First-principles data

Formula	Functional	Remark	Intrinsic activation energy of the surface step, from the adsorbed reactant [eV]
decomposition of COOH* into CO2* and H* over the Mo/Si-terminated (110) facet of MoSi2 in its tetragonal phase	optB88-vdW//rev-vdW-DF2	the same calculation in rev-vdW-DF2 missed its lab check	0.92